First-principles data

BEEF-vdW on rescaled rev-vdW-DF2 geometries gives Mg substituting for one Nb atom in the first layer of the Nb(110) surface (remark: the same calculation in rev-vdW-DF2 missed its lab check on pure metals) a substitution energy (Mg taken from solid Mg, Nb returned to solid Nb) of -0.15 eV and a segregation energy (from the like site 4.6 Å deep, negative if this site is favored) of -0.96 eV.